First-principles data

When Ni2GaAl [P4/mmm] is calculated with r²SCAN, the stiffness matrix element C13 is 159.8 GPa, the stiffness matrix element C33 is 210.4 GPa, the stiffness matrix element C44 is 118.6 GPa, the polycrystalline Poisson's ratio ν (Hill average) is 0.333, the longitudinal wave speed c_L in a polycrystal is 5.955 km s⁻¹ and the polycrystalline transverse sound velocity is 2.982 km s⁻¹.

We ran GGA-PBEsol on Sr3CaS4 [P4/mmm] and found that its stiffness matrix element C13 is 19.44 GPa, its stiffness matrix element C33 is 126.5 GPa, its stiffness matrix element C44 is 27.51 GPa, its polycrystalline Poisson's ratio ν (Hill average) is 0.232, its longitudinal wave speed c_L in a polycrystal is 5.422 km s⁻¹ and its polycrystalline transverse sound velocity is 3.205 km s⁻¹.

When lanthanum titanium oxide (LaTiO) [P4/nmm, #129] is calculated with HSE, the stiffness matrix element C13 is 59.04 GPa, the stiffness matrix element C33 is 193.3 GPa, the stiffness matrix element C44 is 56.84 GPa, the maximum local spin moment is 0.645 μ_B, the polycrystalline Poisson's ratio ν (Hill average) is 0.254 and the longitudinal wave speed c_L in a polycrystal is 5.480 km s⁻¹.

We ran HSE03 on NaCuS [P63/mmc] and found that its stiffness matrix element C13 is 17.47 GPa, its stiffness matrix element C33 is 47.61 GPa, its stiffness matrix element C44 is 16.24 GPa, its polycrystalline Poisson's ratio ν (Hill average) is 0.272, its longitudinal wave speed c_L in a polycrystal is 4.755 km s⁻¹ and its polycrystalline transverse sound velocity is 2.659 km s⁻¹.

We ran GGA-PBEsol on intermetallic LaY3 [P-6m2, #187] and found that its stiffness matrix element C13 is 23.81 GPa, its stiffness matrix element C33 is 72.44 GPa, its stiffness matrix element C44 is 17.94 GPa, its direction-averaged ω_p is 3.089 eV, its Drude ħω_p (ab-plane component) is 2.961 eV and its ω_p ∥ c is 3.332 eV.

We ran HSE on intermetallic Pt2AgIn [P4/mmm, #123] and found that its stiffness matrix element C13 is 141.6 GPa, its stiffness matrix element C33 is 230.4 GPa, its stiffness matrix element C44 is 74.91 GPa, its polycrystalline Poisson's ratio ν (Hill average) is 0.343, its longitudinal wave speed c_L in a polycrystal is 4.035 km s⁻¹ and its polycrystalline transverse sound velocity is 1.974 km s⁻¹.

When Ag2CuTaTe4 [P-42m] is calculated with GGA-PBEsol, the stiffness matrix element C13 is 14.50 GPa, the stiffness matrix element C33 is 52.36 GPa, the stiffness matrix element C44 is 13.87 GPa, the polycrystalline Poisson's ratio ν (Hill average) is 0.267, the longitudinal wave speed c_L in a polycrystal is 2.558 km s⁻¹ and the polycrystalline transverse sound velocity is 1.442 km s⁻¹.

When TiV2S5Te [P3m1, #156] is calculated with rVV10, the stiffness matrix element C13 is 13.56 GPa, the stiffness matrix element C33 is 49.23 GPa, the stiffness matrix element C44 is 6.44 GPa, the maximum local spin moment is 0.789 μ_B and the polycrystalline Poisson's ratio ν (Hill average) is 0.305.

When intermetallic TaPt [P4/mmm, #123] is calculated with DFT-LDA, the stiffness matrix element C13 is 204.9 GPa, the stiffness matrix element C33 is 486.1 GPa, the stiffness matrix element C44 is 177.1 GPa, the polycrystalline Poisson's ratio ν (Hill average) is 0.295, the longitudinal wave speed c_L in a polycrystal is 4.836 km s⁻¹ and the polycrystalline transverse sound velocity is 2.606 km s⁻¹.

We ran GGA-PBEsol on intermetallic HfNiCu [I4mm, #107] and found that its stiffness matrix element C13 is 119.5 GPa, its stiffness matrix element C33 is 291.4 GPa, its stiffness matrix element C44 is 62.39 GPa, its polycrystalline Poisson's ratio ν (Hill average) is 0.329, its longitudinal wave speed c_L in a polycrystal is 4.616 km s⁻¹ and its polycrystalline transverse sound velocity is 2.332 km s⁻¹.

We ran GGA-PBEsol on ZrAl2Ga [I4/mmm] and found that its stiffness matrix element C13 is 45.49 GPa, its stiffness matrix element C33 is 212.4 GPa, its stiffness matrix element C44 is 88.03 GPa, its polycrystalline Poisson's ratio ν (Hill average) is 0.197, its longitudinal wave speed c_L in a polycrystal is 6.546 km s⁻¹ and its polycrystalline transverse sound velocity is 4.019 km s⁻¹.

We ran GGA-PBEsol on Ca3EuSn8 [P-3m1] and found that its stiffness matrix element C13 is 27.89 GPa, its stiffness matrix element C33 is 41.78 GPa, its stiffness matrix element C44 is 27.58 GPa, its highest zone-center phonon frequency of the computed cell is 174.5 cm-1, its maximum local spin moment is 6.890 μ_B and its E_mix (ref. CaSn2 and EuSn2, both P-3m1) is 2.279 meV per atom.

When titanium tungsten phosphide (TiWP2) [P-3m1, #164] is calculated with GGA-PBEsol, the stiffness matrix element C13 is 162.4 GPa, the stiffness matrix element C33 is 393.4 GPa, the stiffness matrix element C44 is 227.3 GPa, the directionally averaged resistivity–mean free path product is 18.91 10⁻¹⁶ Ω m², the basal-plane ρλ is 17.44 10⁻¹⁶ Ω m² and the ρ_0 × λ (∥ c) is 22.72 10⁻¹⁶ Ω m².

When HfPtAg [I4mm] is calculated with HISS, the stiffness matrix element C13 is 104.8 GPa, the stiffness matrix element C33 is 251.4 GPa, the stiffness matrix element C44 is 79.44 GPa and the polycrystalline Poisson's ratio ν (Hill average) is 0.308.

We ran GGA-PBEsol on intermetallic Ti3RhCo2 [P4/mmm, #123] and found that its stiffness matrix element C13 is 162.8 GPa, its stiffness matrix element C33 is 198.5 GPa, its stiffness matrix element C44 is 63.08 GPa, its maximum local spin moment is 0.638 μ_B, its polycrystalline Poisson's ratio ν (Hill average) is 0.375 and its longitudinal wave speed c_L in a polycrystal is 5.697 km s⁻¹.

We ran GGA-PBEsol on Ba4N2BrI [R-3m, #166] and found that its stiffness matrix element C13 is 28.20 GPa, its stiffness matrix element C33 is 79.41 GPa, its stiffness matrix element C44 is 21.52 GPa, its polycrystalline Poisson's ratio ν (Hill average) is 0.309, its longitudinal wave speed c_L in a polycrystal is 3.449 km s⁻¹ and its polycrystalline transverse sound velocity is 1.814 km s⁻¹.